r²SCAN gives S-doped GaP (F-43m, 6.25% of P sites substituted, 1.5×10²¹ cm⁻³) (periodically repeated neutral dopants, lattice constants fixed at the undoped r2SCAN values, no SOC) (remark: not checked against measurements) a theoretical band gap of the undoped host of 1.848 eV. r²SCAN predicts that the P-4m2 phase of GaAlAs2 with magnesium substituted for 6.25% of its aluminum atoms (6.8×10²⁰ dopants per cm³) (periodically doped ordered alloy, neutral impurities, r2SCAN cell parameters from before doping, excluding SOC) (remark: not checked against measurements) has a theoretical band gap of the undoped host of 1.448 eV. TASK on r2SCAN geometries gives c-BN:Si (F-43m) with Si_N on 6.25% of N sites, 5.3×10²¹ cm⁻³ (ordered doping, neutral -43m-symmetry centers, lattice parameters constrained to undoped r2SCAN values, excluding spin-orbit coupling) (remark: not checked against measurements) a theoretical band gap of the undoped host of 5.445 eV. LAK on r2SCAN geometries predicts that ZnO:Pb (P6₃mc) with [Pb] = 5.9×10²⁰ cm⁻³ (1.39% of Zn sites) (periodically repeated neutral dopants, lattice constants fixed at the undoped r2SCAN values, no SOC) (remark: not checked against measurements) has a theoretical band gap of the undoped host of 1.463 eV and a theoretical gap between the doped cell's filled and empty bands (at the sampled k-points) of 1.131 eV.